First-principles data

r²SCAN+rVV10 run on wurtzite ZnO doped with Sn (2.08% of cation sites), charge-compensated by cation vacancies (2.08% of cation sites), stress-free, one quasi-random Zn46SnO48 cell, single domain finished: clamped-ion piezoelectric constant e33 = -0.62 C/m², internal-strain part of the piezoelectric constant e33 = 2.13 C/m², clamped-ion elastic constant C33 = 306 GPa
r²SCAN+rVV10 run on polar orthorhombic (Pca21) HfO2 with Se on 1.56% of the anion sites, stress-free, Hf32O63Se cell, single domain, axis 1 the long one and 3 along the polarization as counted from fluorite finished: clamped-ion piezoelectric constant e33 = 0.59 C/m², internal-strain part of the piezoelectric constant e33 = -2.04 C/m², clamped-ion elastic constant C33 = 441 GPa
r²SCAN+rVV10 run on Hf0.5Zr0.5O2:(Al,P) in the polar Pca2₁ phase, on 3.12% and 3.12% of cation sites respectively, stress-free, one quasi-random Hf15Zr15AlPO64 cell, single domain, axis 1 the long one and 3 along the polarization as counted from fluorite finished: clamped-ion piezoelectric constant e33 = 0.57 C/m², internal-strain part of the piezoelectric constant e33 = -2.02 C/m², clamped-ion elastic constant C33 = 457 GPa
r²SCAN+rVV10 run on polar o-HfO2 with 6.25% of the cations replaced by Ho and 1.56% of the O sites left vacant as compensation, stress-free, one quasi-random Hf30Ho2O63 cell, single domain, axis 1 the long one and 3 along the polarization as counted from fluorite finished: clamped-ion piezoelectric constant e33 = 0.58 C/m², internal-strain part of the piezoelectric constant e33 = -1.93 C/m², clamped-ion elastic constant C33 = 444 GPa
r²SCAN+rVV10 run on Na and In co-doped wurtzite ZnO (25% and 25% of cation sites, respectively), stress-free, one quasi-random Zn24Na12In12O48 cell, single domain (remark: functionals disagree widely) finished: clamped-ion piezoelectric constant e33 = -0.26 C/m², internal-strain part of the piezoelectric constant e33 = 2.74 C/m²
r²SCAN+rVV10 run on polar o-HfO2 with 3.12% of the cations replaced by Be and 1.56% of the O sites left vacant as compensation, (111) film at -2% biaxial strain, one quasi-random Hf31BeO63 cell, single domain, axis 1 the long one and 3 along the polarization as counted from fluorite finished: clamped-ion piezoelectric constant e33 = 0.60 C/m², internal-strain part of the piezoelectric constant e33 = -2.52 C/m², clamped-ion elastic constant C33 = 471 GPa